r²SCAN+rVV10 gives LaTiTe3 in C2/m, No. 12 a total magnetic moment per atom of 0.20 μB per atom.
r²SCAN+U gives CsCrF3 in I4/mcm a total magnetic moment per atom of 0.00 μB per atom.
DFT-r2SCAN gives CrNi12In3 in P4/mmm, No. 123 a total magnetic moment per atom of 0.04 μB per atom.
DFT-r2SCAN gives Y2MnGa10 in I4/mmm, No. 139 a total magnetic moment per atom of 0.19 μB per atom.
r²SCAN+U+rVV10 gives Cs2KCu2Br6 in C2/m, No. 12 a total magnetic moment per atom of 0.09 μB per atom.
DFT-r2SCAN predicts that V2MoAl in P4/mmm has a total magnetic moment per atom of 0.00 μB per atom.
r²SCAN+rVV10 predicts that RbIn2PuI6 in R3, No. 146 has a total magnetic moment per atom of 0.00 μB per atom.
DFT-r2SCAN predicts that NiPu2O8 in C2/m, No. 12 has a total magnetic moment per atom of 0.36 μB per atom.